| Formula | Symmetry | System | Method | Result |
|---|---|---|---|---|
| Ca2AuZn2As3 | P63/mmc | Sb substituting for As (Sb_As) (3-fold site), 1 out of 18 | r2SCAN meta-GGA | ΔE_sub 0.67 eV |
| RbKMoCl4Br2 | C2 | - | HSE06 hybrid DFT | density 3.112 g/cm3; mean nearest-neighbour distance 2.667 Å; cell length a 10.08 Å; b lattice parameter 10.15 Å; unit cell dimension c 7.437 Å; β (conventional cell) 132.9 degrees |